Task: estimate the RPBE result for aluminum atom replacing iridium at the Σ3 [1-10](111) symmetric tilt grain boundary in IrAl of CsCl type (interface area per antisite atom A = 0.62 nm²) (remark: not checked against measurements).
Answer: segregation energy at the most stable site, relative to a substitutional site in bulk IrAl (negative = favorable segregation) -1.65 eV